* bare C54-TiSi2(001), C atom (bonded to 3 H and N; one of 2 alike) of intact adsorbed HNMe2, coverage 0.64 per nm²: r2SCAN ΔSCF on r2SCAN+rVV10 geometries (remark: its lab check passed, but had no case like this; the thin slab distorts; the surface is metastable, as it has a lower form) C 1s core-electron binding energy (CEBE) from E_F on a scale anchored to one measured line 286.48 eV
* bare monoclinic HfO2(-111), C atom (in C9H24HfN3; bonded to 2 H, N and C; one of 3 alike) of the adsorbed product of the step Hf(NEtMe)4 → Hf(NEtMe)3* + NEtMe*, coverage 0.76 per nm²: HSE06 ΔSCF on r2SCAN+rVV10 geometries (remark: its lab check passed, but had no case like this; the product may have lower forms) C 1s binding energy (referenced to the vacuum level of the adsorbate-free surface, calibrated to one measured line) 291.02 eV
* hydroxylated wurtzite ZnO(0001), with 5.6 bridging OH per nm², C atom (in C5H7O2; bonded to 3 H and C; one of 2 alike) of reacted acetylacetone (enol) (split into C5H7O2 (on Zn) and H (on O)), coverage 0.92 per nm²: HSE06 ΔSCF on r2SCAN+rVV10 geometries (remark: the slab has an unscreened polarization field; the slab's own field lowers the top's lines by roughly 0.2 eV against the substrate's; other products may be lower) C 1s binding energy (referenced to the vacuum level of the adsorbate-free surface, calibrated to one measured line) 289.07 eV
* pristine Ru(0001), C atom (bonded to 2 O and C) of intact adsorbed acetic acid, at a coverage of 0.99/nm²: RPBE ΔSCF on r2SCAN+rVV10 geometries C 1s core-electron binding energy (CEBE) from E_F on a scale anchored to one measured line 287.38 eV
* bare TiN(100), C atom (bonded to H and 2 C; one of 5 alike) of intact adsorbed aniline, coverage 0.86 per nm²: PBEsol ΔSCF on r2SCAN+rVV10 geometries (remark: its lab check passed, but had no case like this) C 1s core-electron binding energy (CEBE) from E_F on a scale anchored to one measured line 285.17 eV
* OH-terminated α-cristobalite SiO2(101) bearing 4.9 single Si–OH groups per square nanometer, C atom (in C8H19N2OW; bonded to N and 3 C; one of 2 alike) of the adsorbed product of the step O-W(NtBu)2(NMe2)* + H2O → O-W(NtBu)2(OH)* + HNMe2 (earlier: W(NtBu)2(NMe2)2 binds at O-H and loses NMe2 as HNMe2), at a coverage of 0.61/nm²: PBEsol ΔSCF on r2SCAN+rVV10 geometries (remark: its lab check passed, but had no case like this; the product may have lower forms) C 1s binding energy (referenced to the vacuum level of the adsorbate-free surface, calibrated to one measured line) 291.23 eV
* bare Ge(100) slab with p(2×2) dimer buckling, C atom (bonded to 3 H and O) of intact adsorbed MeOH, at a coverage of 0.78/nm²: PBEsol ΔSCF on r2SCAN+rVV10 geometries (remark: less sure, as electrons probably drifted into a level that the hole pulls down) C 1s binding energy (referenced to the vacuum level of the adsorbate-free surface, calibrated to one measured line) 291.56 eV
* bare Rh(111), C atom (bonded to 3 H and Si; C-Si 1.87 Å; one of 3 alike) of intact adsorbed SiMe4, coverage 1.01 per nm²: r2SCAN ΔSCF on r2SCAN+rVV10 geometries (remark: its lab check passed, but had no case like this; the hole is probably overscreened in this small cell; a charge-transfer final state, so the main line may lie higher) C 1s core-electron binding energy (CEBE) from E_F on a scale anchored to one measured line 284.51 eV